DFT results

1. PbScO3 in Pm-3m, cubic: PBEsol (remark: doubtful) density of states within about 0.4 eV of the Fermi energy 0.807 states/eV per atom